InGa2As3 (P1), neutral Ga interstitial, 36-atom cell; HSE06; theoretical largest spacing between adjacent energy levels near the Fermi level 0.367 eV; theoretical electronic gap between occupied and empty levels 0.000 eV
ordered Zr0.5Ti0.5Sb (P21); GGA-PBEsol (remark: without LO-TO splitting); highest Γ-point phonon frequency 237 cm-1
B-vanadium pentoxide (C2/c), Rh(V) center, 1 out of 8; GGA-PBEsol; net spin magnetisation per cell 2 μ_B; highest spin moment of any atom 0.697 μ_B
CoPtCu2 (P4mm), (110) facet, 3.8-Å-thick slab; HSE06 (remark: doubtful: it includes the strain energy of another functional's geometry); γ_surf 1.71 J m-2
Au4Cu4Ge (I4/mmm); GGA-PBEsol; bulk modulus B 153 GPa
InGa3P2As2 (P3m1), V(Ga)^{×} center (next to 3 As and 1 P), 32-atom supercell, referenced to the pure elements; MACE-MPA-0 (machine-learned potential); E_f 2.80 eV
CuNiAl3 (Cmcm); OFR2; density of states N(E) averaged over approximately E_F ± 0.4 eV 0.389 states/eV per atom
Mo2AsS2 (P-1), S(As)^{×} center, 30-site supercell; BEEF-vdW; density of states N(E) averaged over approximately E_F ± 0.4 eV 0.344 states/eV per atom
calcium hexafluorotitanate (C2/m), (100) facet, 4.1-Å-thick slab; SevenNet-l3i5 (machine-learned potential); γ_surf 0.38 J m-2
ordered Ge0.25Si0.75 (Pmmn), (100) facet, H-terminated 11.7 Å slab; LDA; ionization potential (IP) 4.67 eV
NbS (P3m1), Ba substituting for Nb, 1 in 18; HSE06; ΔE_sub 2.68 eV
Ta2NbWC3 (R3m), neutral W-on-Ta antisite (3-fold site), 28-atom cell, from the pure elements; MS-B86bl (remark: doubtful: it includes the strain energy of another functional's geometry); E_f 0.81 eV
La2GaAlSi4 (Amm2); PET-MAD-S 1.6 (machine-learned potential); bulk modulus B 64 GPa
YScIrNi (F-43m), neutral Ni-on-Ir antisite, 32-atom cell; r²SCAN; average outward movement of the atoms coordinating the defect site -0.010 Å; maximum host-atom displacement 0.043 Å
Hf6GaBi2 (P-62m); PET-OMAD-S (machine-learned potential); Voigt–Reuss–Hill shear modulus 44.93 GPa; modulus of elasticity (Hill average) 118.5 GPa; second-order elastic constant C11 169.5 GPa; second-order elastic constant C12 80.72 GPa; second-order elastic constant C13 90.81 GPa; second-order elastic constant C33 124.9 GPa
CaAuAs (P63mc); HSE06 (remark: doubtful: the k-points may have missed a band edge, or a crossing of bands); theoretical E_g^dir 0.339 eV